Calculated properties

Formula & Case & Method & Remark & Harmonic wavenumber (intensity-weighted mean) [cm-1] \\
\hline
a-SiO₂ terminated by OH at an areal density of 4.1 nm⁻² & band of the antisymmetric deformation of CH3 bonded to Si (2 modes per cell) at the reacting site after the step O-H* + SiMe2(NMe2)2 → O-SiMe(NMe2)2* + CH4, 1.5 nm² cell & rev-vdW-DF2 & such values missed their lab check in r2SCAN+rVV10; one small patch, and a learned potential made the glass; the product may have lower forms & 1403 \\